Crystal  Case  Theory  Remark  Energy per atom above the bulk-metal reference [eV]  Binding energy per atom relative to free atoms (positive = bound) [eV]
adsorbed Ag cluster of size n = 4 on an isolated MoS2 monolayer with a 1/16 fraction of S vacancies in its top S plane  lowest form found, unreacted with the surface  rev-vdW-DF2  the same calculation in r2SCAN+rVV10 missed its lab check  0.91  1.85